Calculated properties

Within MACE-MPA-0 (machine-learned potential), In5As2Sb3 in Imm2 (remark: without LO-TO splitting) is found to have a highest Γ-point phonon frequency of 200 cm⁻¹.
The (100) face of Cs3H2F in I4/mmm (8.7 Å thick) was studied in DFT-LDA, where its surface energy σ equals 0.34 J/m².
Ti substituting for Sn in AgBiSnS4 in Imma (1 in 4) was studied in evGW@r2SCAN, where its computed largest eigenvalue gap in the neighborhood of the Fermi level equals 0.709 eV and its computed energy gap between occupied and unoccupied states equals 0.709 eV.
Within HSE, Au at the Rh position (AuRh) (site 1 of 2) in Al16Rh7Ti6 in Fm-3m (1/7 substitution) is found to have an energy of substitution of 1.27 eV.
Within r²SCAN, a neutral Y vacancy defect (VY) in Ga2Cu3Y in Cmmm (periodic cell with 36 atoms) is found to have a DOS near E_F (about ±0.4 eV) of 0.373 states/eV per atom.
Pt substituting for Ag in AgP3O8 in C2/m (1 in 4) was studied in r2SCAN+D3(BJ) (remark: doubtful: it relaxed to a cell whose proportions differ from the given one's by over 8%), where its energy of substitution equals 3.07 eV.
Hf3BSe3 in P21/m was studied in SevenNet-l3i5 (machine-learned potential), where its cell volume per atom equals 20.0 Å³/atom.
Within r²SCAN, a neutral B vacancy defect (VB) (site 3 of 3) in Ir3Mo2B5 in Imm2 (periodic cell with 50 atoms) is found to have a DOS near E_F (about ±0.4 eV) of 0.343 states/eV per atom.
A neutral interstitial Kr atom (Kr_i) in AlGaAs2 in P1 (periodic cell with 24 atoms) was studied in GGA-PBEsol, where its greatest distance moved by any host atom equals 1.519 Å.
Within r²SCAN, Nb5Ta in F-43m is found to have a cell volume per atom of 18.6 Å³/atom.
Within AM05, Cr2TaNbC4 in R-3m is found to have a DOS near E_F (about ±0.4 eV) of 0.611 states/eV per atom, a spin polarization near the Fermi level of 35.55 % and a highest spin magnetic moment among all atomic sites of 1.600 Bohr magnetons.
Within r²SCAN, B substituting for Fe (site 1 of 2) in Fe3O4 in Amm2 (1 in 18) is found to have a spin polarization near the Fermi level of -3.35 %, a total spin moment m_s of the cell of 5.003 Bohr magnetons and a highest spin magnetic moment among all atomic sites of 3.900 Bohr magnetons.
Within DFT-LDA, a neutral interstitial H atom (H_i) in hexagonal cadmium(II) telluride (supercell size: 36 atoms, chemical potential limit: Te-rich) (remark: doubtful: it includes the strain energy of another functional's geometry) is found to have a defect formation enthalpy ΔH_f of 1.28 eV.
Within GGA-PBEsol, a film, in (110) orientation, of Au5Y4La (approximately 10 Å thick, with Ni on the outermost Au sites) (remark: doubtful) is found to have a DOS near E_F (about ±0.2 eV) of 0.697 states/eV per atom.
Within GGA-PBEsol, the (100) face of Ga3ZnCa in I-4m2 (6.2 Å thick) (remark: doubtful) is found to have a DOS near E_F (about ±0.2 eV) of 0.530 states/eV per atom.
Within r²SCAN, the (101) face of AgLuTe2 in P-421m (7.7 Å thick) is found to have a surface energy σ of 0.46 J/m².